Computed values

harmonic transition-state theory on optB88-vdW//rev-vdW-DF2 gives the surface reaction Rh(CH2CHCH2)3(a) → Rh(CH2CHCH2)2(a) + CH2CHCH2(a) on Si-terminated MnP-structured RhSi(011) (axes b < a < c) (remark: the same calculation in rev-vdW-DF2 missed its lab check on barriers; no saddle, and the path may rise further) a log10 of the forward rate coefficient in s⁻¹ at 200 °C of 10.1, a log10 of the forward rate coefficient in s⁻¹ at 300 °C of 10.6, a log10 of the forward rate coefficient in s⁻¹ at 400 °C of 10.9, a log10(k_rev/s⁻¹) at 300 °C, per site at unit coverages of -7.8 and a common logarithm of the reaction probability per molecule striking the surface from the gas at 300 °C of 0.0.
harmonic transition-state theory on rev-vdW-DF2 predicts that the reaction Ti(N(CH3)2)2(Cp)* → Ti(N(CH3)2)2* + (Cp)* on Si-terminated C54-TiSi2(111) (remark: this method missed its lab check on barriers; the barrier may be too low, as DFT didn't follow the whole path; DFT didn't follow the whole path) has a log10 of the forward rate coefficient in s⁻¹ at 200 °C of 1.2, a log10 of the forward rate coefficient in s⁻¹ at 300 °C of 3.5 and a log10 of the forward rate coefficient in s⁻¹ at 400 °C of 5.1.
harmonic transition-state theory on RPBE//rev-vdW-DF2 predicts that the reaction AlCpI2* → AlCpI* + I* on Al-terminated Al3Ta(110) has a log10 of the forward rate coefficient in s⁻¹ at 200 °C of 11.6, a log10 of the forward rate coefficient in s⁻¹ at 300 °C of 11.8, a log10 of the forward rate coefficient in s⁻¹ at 400 °C of 11.9, a log10(k_rev/s⁻¹) at 300 °C, per site at unit coverages of 12.1 and a common logarithm of the reaction probability per molecule striking the surface from the gas at 300 °C of 0.0.
harmonic transition-state theory on RPBE//rev-vdW-DF2 predicts that the elementary step *PF → *F + *P on the Co/Si-terminated (100) surface of CoSi has a log10 of the forward rate coefficient in s⁻¹ at 200 °C of 9.3, a log10 of the forward rate coefficient in s⁻¹ at 300 °C of 9.9, a log10 of the forward rate coefficient in s⁻¹ at 400 °C of 10.3 and a log10(k_rev/s⁻¹) at 300 °C, per site at unit coverages of 1.4.
harmonic transition-state theory on optB88-vdW//rev-vdW-DF2 predicts that the reaction WOCl4* + Zn* → WOCl3* + ZnCl* on W(110) (remark: the same calculation in rev-vdW-DF2 missed its lab check on barriers; only an estimate, as no saddle converged) has a 200 °C forward rate constant per site at unit coverages, log10(k/s⁻¹) of 13.0, a 300 °C forward rate constant per site at unit coverages, log10(k/s⁻¹) of 12.9, a 400 °C forward rate constant per site at unit coverages, log10(k/s⁻¹) of 12.9 and a log10(k_rev/s⁻¹) at 300 °C, per site at unit coverages of 5.9.
harmonic transition-state theory on rev-vdW-DF2 predicts that the elementary step CHCC* + * → CH* + C2* on Si-terminated NiSi2(111) (remark: this method missed its lab check on barriers; the surface itself rearranges; a much lower path may exist) has a log10 of the forward rate coefficient in s⁻¹ at 200 °C of -7.4, a log10 of the forward rate coefficient in s⁻¹ at 300 °C of -3.9, a log10 of the forward rate coefficient in s⁻¹ at 400 °C of -1.4 and a log10(k_rev/s⁻¹) at 300 °C, per site at unit coverages of 4.7.
harmonic transition-state theory on rev-vdW-DF2 gives the reaction AlH(CH3)Cl* → AlH(CH3)* + Cl* on Al-terminated Al3Ti(110) (remark: this method missed its lab check on barriers) a log10 of the forward rate coefficient in s⁻¹ at 200 °C of 10.6, a log10 of the forward rate coefficient in s⁻¹ at 300 °C of 11.0, a log10 of the forward rate coefficient in s⁻¹ at 400 °C of 11.3, a log10(k_rev/s⁻¹) at 300 °C, per site at unit coverages of 12.5 and a common logarithm of the reaction probability per molecule striking the surface from the gas at 300 °C of 0.0.
harmonic transition-state theory on r2SCAN+rVV10//rev-vdW-DF2 gives the reaction CH3CHCHC* → CH2CHCHC* + H* on Ir(111) (remark: the same calculation in rev-vdW-DF2 missed its lab check on barriers) a log10 of the forward rate coefficient in s⁻¹ at 200 °C of 7.4, a log10 of the forward rate coefficient in s⁻¹ at 300 °C of 8.3, a log10 of the forward rate coefficient in s⁻¹ at 400 °C of 9.0 and a log10(k_rev/s⁻¹) at 300 °C, per site at unit coverages of 5.1.
harmonic transition-state theory on rev-vdW-DF2 gives CHCHC* → CCHC* + H* on Co(0001) (remark: this method missed its lab check on barriers) a log10 of the forward rate coefficient in s⁻¹ at 200 °C of 7.7, a log10 of the forward rate coefficient in s⁻¹ at 300 °C of 8.6, a log10 of the forward rate coefficient in s⁻¹ at 400 °C of 9.3 and a log10(k_rev/s⁻¹) at 300 °C, per site at unit coverages of 8.8.
harmonic transition-state theory on r2SCAN+rVV10//rev-vdW-DF2 gives the reaction SiH2F2(a) → SiH2F(a) + F(a) on PtSi(011), Si termination, b < a < c axis convention (remark: the same calculation in rev-vdW-DF2 missed its lab check on barriers) a log10 of the forward rate coefficient in s⁻¹ at 200 °C of 5.5, a log10 of the forward rate coefficient in s⁻¹ at 300 °C of 6.5, a log10 of the forward rate coefficient in s⁻¹ at 400 °C of 7.2, a log10(k_rev/s⁻¹) at 300 °C, per site at unit coverages of -4.4 and a common logarithm of the reaction probability per molecule striking the surface from the gas at 300 °C of -6.4.
harmonic transition-state theory on optB88-vdW//rev-vdW-DF2 predicts that the reaction Rh(CH3CH(CH2)CH3)F* → RhF* + CH3CH(CH2)CH3* on Al/Rh-terminated RhAl(110) (remark: the same calculation in rev-vdW-DF2 missed its lab check on barriers; further bonds break past the saddle) has a log10 of the forward rate coefficient in s⁻¹ at 200 °C of 5.0, a log10 of the forward rate coefficient in s⁻¹ at 300 °C of 6.4, a log10 of the forward rate coefficient in s⁻¹ at 400 °C of 7.4 and a log10(k_rev/s⁻¹) at 300 °C, per site at unit coverages of 12.1.
harmonic transition-state theory on RPBE//rev-vdW-DF2 predicts that splitting of CCHCCHCHCHCO* into co-products CHCHCHCCHC* and CO* on the (111) face of rhodium has a log10 of the forward rate coefficient in s⁻¹ at 200 °C of 8.6, a log10 of the forward rate coefficient in s⁻¹ at 300 °C of 9.5, a log10 of the forward rate coefficient in s⁻¹ at 400 °C of 10.2 and a log10(k_rev/s⁻¹) at 300 °C, per site at unit coverages of 2.5.
harmonic transition-state theory on rev-vdW-DF2 predicts that Ta(NH2)Br3(ads) → Ta(NH2)Br2(ads) + Br(ads) on ε-TaN(10-11) (N termination) (remark: this method missed its lab check on barriers; no saddle, as the path falls straight to the products) has a log10 of the forward rate coefficient in s⁻¹ at 200 °C of 13.0, a log10 of the forward rate coefficient in s⁻¹ at 300 °C of 13.0, a log10 of the forward rate coefficient in s⁻¹ at 400 °C of 12.9 and a log10(k_rev/s⁻¹) at 300 °C, per site at unit coverages of 7.2.
harmonic transition-state theory on optB88-vdW//rev-vdW-DF2 predicts that Mo(CH2CHCHCH2)2* → Mo(CH2CHCHCH2)(CH2CHCHCH)* + H* on Mo(110) (remark: the same calculation in rev-vdW-DF2 missed its lab check on barriers; the barrier may be far too high, as the path may not begin at the reactant's lowest pose) has a log10 of the forward rate coefficient in s⁻¹ at 200 °C of 4.1, a log10 of the forward rate coefficient in s⁻¹ at 300 °C of 5.7, a log10 of the forward rate coefficient in s⁻¹ at 400 °C of 6.8 and a log10(k_rev/s⁻¹) at 300 °C, per site at unit coverages of 1.8.
harmonic transition-state theory on RPBE//rev-vdW-DF2 gives the loss of one Br atom from adsorbed Hf(NH3)Br4 to the Hf/N-terminated HfN(100) surface, leaving Hf(NH3)Br3* and Br* (remark: the program warned about an electronic state) a log10 of the forward rate coefficient in s⁻¹ at 200 °C of 5.1, a log10 of the forward rate coefficient in s⁻¹ at 300 °C of 6.4, a log10 of the forward rate coefficient in s⁻¹ at 400 °C of 7.4 and a log10(k_rev/s⁻¹) at 300 °C, per site at unit coverages of 8.4.
harmonic transition-state theory on r2SCAN+rVV10//rev-vdW-DF2 predicts that the reaction Ru(C6H6)(tmm)* + O* → Ru(C6H6)* + CH2C(CH2)CH2O* on Ru(0001) (tmm: trimethylenemethane) (remark: the same calculation in rev-vdW-DF2 missed its lab check on barriers; only an estimate, as no saddle converged) has a 200 °C forward rate constant per site at unit coverages, log10(k/s⁻¹) of 4.2, a 300 °C forward rate constant per site at unit coverages, log10(k/s⁻¹) of 5.6, a 400 °C forward rate constant per site at unit coverages, log10(k/s⁻¹) of 6.5 and a log10(k_rev/s⁻¹) at 300 °C, per site at unit coverages of -8.5.